| formula | symmetry | functional | plasma frequency [eV] | rms Fermi velocity [×10⁵ m/s] | resistivity times mean free path [×10⁻¹⁶ Ω m²] | lowest plasma frequency [eV] | highest plasma frequency [eV] | resistivity times mean free path along best axis [×10⁻¹⁶ Ω m²] |
|---|---|---|---|---|---|---|---|---|
| PdPtAg14 | Amm2 | r²SCAN | 6.68 | 10.2 | 11.8 | 6.31 | 6.92 | 11.5 |